DFT results

We ran PBEsol on rescaled r2SCAN geometries on B bound to the Al vacancy in AlCTa$_2$ (P6$_3$/mmc) (remark: not checked against measurements; the lowest interstitial has a host atom off its site, which may take a high barrier to reach; in the undisturbed crystal it would dissolve less, bind to vacancies more strongly and perhaps move faster) and found that its log10 of the vacancies per host atom needed to trap half of the B (100 °C) is -24.0, its log10 of the vacancies per host atom needed to trap half of the B (400 °C) is -13.9 and its log10 of the vacancies per host atom needed to trap half of the B (800 °C) is -9.3.